Simulation summary

| compound | symmetry | case | functional | result |
|---|---|---|---|---|
| W3ReS2Se6 | Pm | - | PBE+D3(BJ) | formation energy -0.52 eV atom⁻¹ |
| zirconium molybdenum carbide ZrMoC2 | P4/mmm, No. 123 | - | DFT (PBEsol) | electronic DOS in a window of about ±0.2 eV centered on the Fermi energy 0.416 states/eV per atom; average Fermi velocity 6.362 10⁵ m/s |
| tantalum tungsten molybdenum sulfide TaWMo2S8 | Pmm2, No. 25 | +3.6% uniaxial strain along [100] | PBE+D3(BJ) | electronic DOS in a window of about ±0.4 eV centered on the Fermi energy 0.216 states/eV per atom; strain energy 13.67 meV per atom; uniaxial stress (tension positive) 6.731 GPa |
| β′-TaRu | - | +1% biaxial strain in the (001) plane | MACE-MPA-0 (machine-learned potential) | strain energy 3.291 meV per atom; direction-averaged in-plane stress σip (positive for tension) 3.111 GPa |
| BN | F-43m | +2% biaxial strain in the (001) plane | CHGNet 0.3.0 (machine-learned potential) | strain energy 7.029 meV per atom; direction-averaged in-plane stress σip (positive for tension) 9.240 GPa |
| tin platinum sulfide SnPt2S6 | P-31m, No. 162 | +2% biaxial strain in the (0001) plane | rev-vdW-DF2 | electron effective mass 0.77 mₑ |
| Ag7In3 | P3m1 | -2.25% biaxial strain in the (0001) plane, other dimensions held | PBE+D3(BJ) | electronic DOS in a window of about ±0.2 eV centered on the Fermi energy 0.321 states/eV per atom; direction-averaged in-plane stress σip (positive for tension) -4.965 GPa |
| TaTiWMo intermetallic | Pmmn, No. 59 | - | r2SCAN meta-GGA | mean atomic volume 16.4 Å³/atom |